[r2SCAN] Mo₂Al₃ [#164]: B_0 = 132 GPa
[r2SCAN] Pr2Dy3Au4 [P63/mcm]: B_0 = 64 GPa
[PBE] Nb₂S₂F [#12], spin-restricted: B_0 = 89 GPa
[r²SCAN+rVV10] Tl₂HgO₂ [#12]: B_0 = 23 GPa